When the gas-phase dissociation HfH(NMe2) → HfH + NMe2 is calculated with B2GP-PLYP-D3(BJ)//ωB97X-D3(BJ) (remark: not checked against measurements; the spin-orbit correction may lower a closed shell slightly too much), the D_0 is 4.23 eV. When the gas-phase dissociation GaMe2(NMe3) → GaMe(NMe3) + CH3 is calculated with r²SCAN-D4//ωB97X-D3(BJ) (remark: not checked against measurements), the D_0 is 1.69 eV. When the vapor-phase elimination of atomic F from WOF4(AsH3) to give WOF3(AsH3) is calculated with ωB97M-V//ωB97X-D3(BJ) (remark: not checked against measurements), the D_0 is 5.05 eV. When vapor-phase Ru(C4H6)(CO) splitting into neutral Ru(C4H6) and CO fragments (ligand: butadiene) is calculated with B2GP-PLYP-D3(BJ)//ωB97X-D3(BJ) (remark: not checked against measurements), the D_0 is 2.45 eV.